Computed values

Within r²SCAN + T-matrix and Boltzmann transport, beryllium substituting for silicon (BeSi) in 3C-silicon carbide (charge -1, 1 unpaired electron, no free-carrier scattering, 1e20 defects/cm³) (remark: this method missed its lab check on dopants that give free carriers; leaves out scattering by the defect's spin or reorientation) is found to have a mean phonon-defect scattering rate from the mass change alone (2 THz) of 0.029 ns⁻¹, a mean phonon-defect scattering rate from the mass change alone (3 THz) of 0.15 ns⁻¹, a mean phonon-defect scattering rate from the mass change alone (4 THz) of 0.48 ns⁻¹, a mean phonon-defect scattering rate from the mass change alone (6 THz) of 2.5 ns⁻¹, a mean phonon-defect scattering rate from the mass change alone (8 THz) of 9.3 ns⁻¹ and a mean phonon-defect scattering rate from the mass change alone (12 THz) of 67 ns⁻¹.
Carbon substituting for oxygen (CO) in β-gallium oxide [C2/m, No. 12] (threefold (two tetrahedral Ga neighbors) O site, charge +4, C relaxed off the site, like an interstitial beside a vacancy, no free-carrier scattering, 1e20 defects/cm³) was studied in r²SCAN + T-matrix and Boltzmann transport (remark: this method missed its lab check on dopants that give free carriers; the longest shear waves are probably too slow; rough, as a distortion around the defect is nearly unstable), where its mean phonon-defect scattering rate from the mass change alone (1 THz) equals 0.00024 ns⁻¹.